DFT results

1. Rb₂WO₄ in C2/m: PBE net spin moment 0.0 Bohr magnetons per atom
2. Na₂GeTeO₆ in R3: r2SCAN net spin moment 0.0 Bohr magnetons per atom
3. LiLuTeSe in R3m: r2SCAN net spin moment 0.0 Bohr magnetons per atom
4. Zr₂CuH₂ in I4/mmm: rev-vdW-DF2 net spin moment 0.0 Bohr magnetons per atom
5. Pr2O3 in R-3c: HSE06 (remark: 4f moments left out) net spin moment 0.0 Bohr magnetons per atom
6. Rb₂MnCl₄ in I4/mmm: PBE net spin moment 0.0 Bohr magnetons per atom
7. TlScMo₂O₈ in P3̄m1: r2SCANh net spin moment 0.0 Bohr magnetons per atom
8. ScTiFe₄ in F4̄3m: r2SCAN net spin moment 1.1 Bohr magnetons per atom
9. AgAuF₉ in Cm: PBE net spin moment 0.1 Bohr magnetons per atom
10. Sr₂NiIrO₆ in P4/m: r2SCAN (remark: the magnetic order is undecided) net spin moment 0.0 Bohr magnetons per atom
11. PSI₂Br in Pnma: r2SCAN+D4 net spin moment 0.0 Bohr magnetons per atom
12. LiCuAl₂Se₄ in I4̄: r2SCANh net spin moment 0.0 Bohr magnetons per atom